Simulation summary

Ba₃WO₅Cl₂ in Imm2, no. 44 / r2SCAN+rVV10 / frequency of the lowest-lying optic mode at the zone centre: 57 cm-1 / highest Γ-point phonon frequency including LO–TO splitting: 793 cm-1 / average polar-mode frequency ⟨ω⟩: 138 cm-1
CdGeP₂S₆ in R3, no. 146 / r2SCAN meta-GGA / ε∞: 6.84
PbGeO₃ in R3̄, no. 148 / DD-r2SCANH with spin-orbit coupling / DD-r²SCANH direct–fundamental gap difference Eg,dir − Eg: 0.44 eV
Ga₅Si₁₁As₄ in R3m, no. 160 / r2SCAN meta-GGA / magnetic moment: 0.00 μB per atom
CsICl₂ in R3̄m, no. 166 / HSE06 hybrid DFT / calculated Eg (direct): 3.58 eV
ZnC₄O₄ in C2/m, no. 12 / DD-r2SCANH with spin-orbit coupling / calculated VBM–CBM gap: 3.98 eV
Na₂AgAuF₄ in P2/m, no. 10 / HSE06 hybrid DFT / calculated Eg (direct): 3.48 eV
AlHfTe in P4/nmm, no. 129 / r2SCAN+rVV10 / E_form: -0.56 eV per atom